First-principles data

The (11-20) surface of MnFeNi [P3m1] (4.9 Å film) was studied in PBEsol (remark: doubtful), where its γ<sub>surf</sub> equals 3.28 J/m².
Cu<sub>i</sub>[0] in silicon(IV) oxide [C2] (36-atom cell) was studied in PBEsol, where its largest displacement magnitude among host-lattice atoms equals 0.078 angstrom.
Within LDA, a (100) slab of GaIn<sub>3</sub>Se<sub>2</sub>Te<sub>2</sub> [C2] (12.2 Å film) (remark: doubtful: the cells may differ in a second way, such as a distortion that only some of them made, so their differences needn't come from the stated change) is found to have a valence band maximum below the vacuum level of 5.10 eV.
A two-dimensional (2D) nanosheet of zinc(II) chloride [R-3m] (2 layers) was studied in LDA, where its valence band maximum below the vacuum level equals 7.97 eV.
Within PBE, Mo<sub>2</sub>S<sub>2</sub>SeTe [Pm] is found to have a hole effective mass (harmonic mean over directions) of 1.000 m0.
Cd<sub>4</sub>S<sub>5</sub>Zn [Cm] was studied in PBEsol, where its average distance between S and its 4 nearest neighbours equals 2.480 angstrom.
Within PBEsol, Ga4P3N [P3m1] (remark: doubtful: it includes the strain energy of another functional's geometry) is found to have an enthalpy of formation of -0.27 eV per atom.
A (10-10) slab of wurtzite aluminum monophosphide (6.7 Å film) was studied in PBEsol+D3, where its valence band maximum below the vacuum level equals 5.84 eV.
A (11-20) slab of Ga<sub>2</sub>NP [R3m] (7.0 Å film) was studied in r2SCAN, where its valence band maximum below the vacuum level equals 5.52 eV.
Within PBEsol, the (101) surface of LaRu2P2 [I4/mmm] (11.3 Å film) is found to have a DOS within ~0.2 eV of E<sub>F</sub> of 0.656 states/eV per atom.
Within PET-OMAD-S (machine-learned potential), C<sub>3</sub>HfTa<sub>2</sub> [Immm] (remark: without LO-TO splitting) is found to have an ω<sub>max</sub>(Γ) of 655 cm^-1.
Within PBEsol, CdZn<sub>3</sub> [Imm2] is found to have a DOS within ~0.4 eV of E<sub>F</sub> of 0.236 states/eV per atom, a Drude plasma energy ħω_p averaged over directions of 8.769 eV and an orientation-averaged ρλ product of 9.755 10⁻¹⁶ Ω m².
Within PBEsol+D3(BJ), a two-dimensional (2D) nanosheet of GaInSe<sub>2</sub> [P-3m1] (4 layers) is found to have a valence band maximum below the vacuum level of 5.50 eV.
AlAs<sub>2</sub>GaIn<sub>2</sub>P<sub>2</sub> [Fmm2] was studied in LDA, where its cell volume per atom equals 23.4 Å^3/atom.
A (11-20) slab of AsIn<sub>2</sub>P [R3m] (8.6 Å film) was studied in HSE06, where its valence band maximum below the vacuum level equals 5.45 eV.
Within HSE06@PBE, BiLi<sub>2</sub>NbO<sub>6</sub> [R-3] is found to have a calculated E<sub>g</sub> (direct) of 3.278 eV.
A slab model of the (001) surface of titanium disilicide (about 8 Å thick, with Zr for the outermost Ti) was studied in PBEsol, where its DOS within ~0.2 eV of E<sub>F</sub> equals 0.571 states/eV per atom.
F<sub>2</sub>H<sub>2</sub>K<sub>2</sub>Mg [I4/mmm] was studied in PBE+D3(BJ), where its lowest optical phonon frequency at Γ (imaginary shown as negative) equals 110.7 cm^-1.
Within HSE06@PBE, a two-dimensional (2D) nanosheet of CaCdCl<sub>4</sub> [C2/m] (2 layers) is found to have an E<sub>vac</sub> − E<sub>CBM</sub> of 3.67 eV.
V<sub>Hf</sub>[0] in hafnium(IV) carbide [I4/mmm] (under +1% of biaxial strain in the (001) plane, 32-atom cell, Hf-rich) was studied in PET-OMat-S (machine-learned potential), where its formation enthalpy equals 8.91 eV.
Within r2SCAN, MoO<sub>6</sub>Ta<sub>2</sub>V [R3] is found to have a mass density of 9.085 g cm⁻³, an avg. NN distance r<sub>NN</sub> of 2.032 angstrom, a lattice parameter along the a axis of 4.920 angstrom, a c of 15.82 angstrom, an average distance between V and its 6 nearest neighbours of 2.051 angstrom and an average distance between Ta and its 6 nearest neighbours of 2.083 angstrom.
PdNiGeSi [Pmm2] was studied in PBEsol, where its enthalpy of formation equals -0.41 eV per atom.
Within PBEsol, Ta2VC3 [Immm] is found to have a DOS within ~0.2 eV of E<sub>F</sub> of 0.423 states/eV per atom, a Voigt–Reuss–Hill shear modulus of 221.0 GPa, a Hill-averaged Young's modulus of 542.1 GPa, a Poisson's ratio ν<sub>H</sub> in the Hill approximation of 0.227, a longitudinal wave velocity of the polycrystalline aggregate of 7.203 km/s and a polycrystalline shear wave velocity of 4.283 km/s.
Within PBEsol, AsNb<sub>2</sub>O<sub>8</sub>P [Pc] is found to have a cell volume per atom of 13.0 Å^3/atom.
A (11-20) slab of Cd<sub>4</sub>Te<sub>5</sub>Zn [R3m] (9.1 Å film) was studied in r2SCAN, where its γ<sub>surf</sub> equals 0.25 J/m².
Within LDA, a (100) slab of rutile-type tungsten(IV) oxide (7.4 Å film) is found to have an electron work function of 6.32 eV. As measured, WO2 (P21/c) has a work function of 4.95 eV.
Within WC, P<sub>O</sub> in sinoite (disilicon dinitride oxide) (25% P) is found to have a net spin magnetization integrated over the cell of 1 μ_B and a maximum atom-resolved spin moment of 0.323 μ_B.
Within PBE, O<sub>i</sub>[0] in α-trisilicon tetranitride (28-atom cell) is found to have a largest displacement magnitude among host-lattice atoms of 0.263 angstrom.
Ge<sub>Ga</sub> in zinc-blende gallium bismide [F-43m] (1 in 16) was studied in PBE, where its DOS within ~0.4 eV of E<sub>F</sub> equals 0.124 states/eV per atom.
A two-dimensional (2D) nanosheet of CrP<sub>2</sub>Se<sub>8</sub>V [C2] (2 layers) was studied in r²SCAN+rVV10, where its maximum atom-resolved spin moment equals 2.877 μ_B.
Within PET-OMat-S (machine-learned potential), CsCl-type caesium hydride is found to have an enthalpy of formation of -0.13 eV per atom. As measured, CsH (NaCl type, Fm-3m) has a formation enthalpy of -49.8 kJ/mol (298 K).
Within LDA, CGeSiSn [P3m1] is found to have a DOS within ~0.2 eV of E<sub>F</sub> of 0.057 states/eV per atom.